Computed values

Compound & Symmetry & System & Theory & Onset of strong absorption (10 per μm) [eV] & Reflectance at 589 nm [%] & Refractive index at 589 nm & Extinction coefficient at 589 nm & Refractive index at 193 nm & Extinction coefficient at 193 nm & measured \\
\hline
Sc2O3 & P63mc & at 12 GPa & HSE & 3.758 & 14.75 & 2.247 & 0.000 & 2.840 & 0.634 & Sc2O3 (cubic, Ia-3) at ambient pressure: refractive index 1.9943 (at 589 nm) \\
ordered Ba$_{0.25}$Sr$_{0.75}$O$_2$ & #25 & +3.38% shear deformation between [001] and [100] & evGW0@r²SCAN & 7.202 & 5.266 & 1.596 & 0.000 & 1.790 & 0.124 & - \\
Y$_2$S$_2$Te & #139 & cell parameters taken from Bi$_2$S$_2$Te & HSE & 2.429 & 28.73 & 3.250 & 0.421 & 1.601 & 1.445 & - \\
Cd$_2$PtPd$_2$O$_8$ & #12 & cell parameters taken from Pd$_2$PtZn$_2$O$_8$ & HSE & 3.125 & 21.57 & 2.734 & 0.000 & 2.413 & 1.881 & - \\
HgPb$_4$S$_3$Se$_2$ & #139 & - & r²SCAN & 1.583 & 43.86 & 4.581 & 1.222 & 1.023 & 1.627 & - \\
Sn$_2$PbSrO$_6$ & #121 & +1.5% (100) biaxial strain & HSE & 4.730 & 12.51 & 2.094 & 0.000 & 2.395 & 0.938 & - \\
WYAs$_3$ & #11 & -1.5% (001) biaxial strain, out-of-plane dimension fixed & MVS & 0.663 & 38.31 & 2.701 & 1.954 & 1.649 & 1.607 & - \\
ordered Sn$_{0.5}$Si$_{2.5}$N$_4$ & #6 & - & DD-RSH-CAM & 6.495 & 10.27 & 1.943 & 0.000 & 2.340 & 0.137 & - \\